First-principles data

compound, case, method, vibrational wavenumber of P in the frozen host (lowest of its three modes) [cm⁻¹], "P local vibrational mode (LVM) frequency, middle of three, host frozen [cm⁻¹]", "P vibrational frequency (highest of three modes, frozen lattice) [cm⁻¹]"
atomic P on the Si-terminated MnP-type RhSi(011) surface, "axes b < a < c, 1.3 P atoms/nm², most stable site", rev-vdW-DF2, 116, 253, 306
subsurface interstitial P under the Al-terminated γ-TiAl(110) surface, "indices of the four-atom cell, 1.5 P atoms/nm², most stable site up to 2.15 Å deep", rev-vdW-DF2, 371, 384, 440